DFT-r2SCAN run on CaYSn2 (space group Amm2) finished: elastic constant (C11) = 103 GPa, elastic constant (C12) = 44.1 GPa, elastic constant (C13) = 22.5 GPa, elastic constant (C22) = 99.9 GPa, elastic constant (C23) = 23.9 GPa, elastic constant (C33) = 116 GPa
DFT-r2SCAN run on orthorhombic Ba3In2Sn9 (space group Immm) (remark: elastically unstable) finished: elastic constant (C11) = 45.1 GPa, elastic constant (C12) = 35.2 GPa, elastic constant (C13) = 32.6 GPa, elastic constant (C22) = 53.4 GPa, elastic constant (C23) = 28.7 GPa, elastic constant (C33) = 40.7 GPa
DFT-r2SCAN run on monoclinic RbGdW2O8 (space group C2/c) finished: elastic constant (C11) = 136 GPa, elastic constant (C12) = 63.3 GPa, elastic constant (C13) = 68.4 GPa, elastic constant (C22) = 175 GPa, elastic constant (C23) = 88.6 GPa, elastic constant (C33) = 167 GPa
DFT-r2SCAN run on hexagonal Zr6NiSb2 (space group P-62m) finished: elastic constant (C11) = 211 GPa, elastic constant (C12) = 80.1 GPa, elastic constant (C13) = 85.1 GPa, elastic constant (C33) = 172 GPa, elastic constant (C44) = 80.4 GPa
r2SCAN+rVV10 run on monoclinic Sr2Y3Te6 (space group C2/m) finished: elastic constant (C11) = 75.2 GPa, elastic constant (C12) = 19.6 GPa, elastic constant (C13) = 26.5 GPa, elastic constant (C22) = 75.2 GPa, elastic constant (C23) = 26.3 GPa, elastic constant (C33) = 59.8 GPa
DFT-r2SCAN run on tetragonal FeNiPt2 (space group P4/mmm) finished: elastic constant (C11) = 339 GPa, elastic constant (C12) = 184 GPa, elastic constant (C13) = 183 GPa, elastic constant (C33) = 313 GPa, elastic constant (C44) = 124 GPa, elastic constant (C66) = 148 GPa
DFT-r2SCAN run on tetragonal YBiCu2O2S2 (space group P4mm) finished: elastic constant (C11) = 189 GPa, elastic constant (C12) = 64.8 GPa, elastic constant (C13) = 65.0 GPa, elastic constant (C33) = 122 GPa, elastic constant (C44) = 33.0 GPa, elastic constant (C66) = 49.0 GPa
r2SCAN+rVV10 run on triclinic C2H5KN3O3PS2 (space group P-1) finished: elastic constant (C45) = -1.3 GPa, elastic constant (C46) = -1.6 GPa, elastic constant (C56) = 1.1 GPa